{"formula": "PrMnSi", "sg": "P4/nmm, no. 129", "case": "(100) surface, 3.9 Å film", "xc": "PBEsol", "mean density of states in a window of roughly ±0.2 eV centred on EF [states/eV per atom]": 3.234, "spin polarisation of the electronic states near the Fermi level [%]": 57.59, "highest spin magnetic moment among all atomic sites [Bohr magnetons]": 2.501}
{"formula": "Hf5NbRh4", "sg": "P4/mmm, no. 123", "case": "(110) surface, 7.0 Å film", "xc": "MACE-MPA-0 (machine-learned potential)", "γ_surf [J/m2]": 1.59}
{"formula": "Ta3Nb5As3P5", "sg": "P1, no. 1", "case": "bismuth incorporated on the phosphorus sublattice (next to 6 Nb), 1 in 10", "xc": "HSE06", "mean density of states in a window of roughly ±0.4 eV centred on EF [states/eV per atom]": 0.159}
{"formula": "YRuZn2", "sg": "I4/mmm", "case": "(100) surface, 4.0 Å film", "xc": "PBEsol", "remark": "doubtful", "mean density of states in a window of roughly ±0.2 eV centred on EF [states/eV per atom]": 0.695}
{"formula": "Ti2TaC2N", "sg": "P-3m1, no. 164", "case": "(10-10) surface, 10.6 Å film", "xc": "r²SCAN", "γ_surf [J/m2]": 3.59}
{"formula": "tetragonal MoGe2", "case": "(100) surface, 9.9 Å film", "xc": "r²SCAN+SOC", "mean density of states in a window of roughly ±0.2 eV centred on EF [states/eV per atom]": 0.566}
{"formula": "NbMo2", "sg": "I4/mmm, no. 139", "xc": "LDA", "calculated band gap [eV]": 0.00}
{"formula": "Ta2CN", "sg": "Cmc21", "case": "neutral Ta vacancy, 32-atom cell, from the pure elements", "xc": "r²SCAN", "E_f [eV]": 4.03}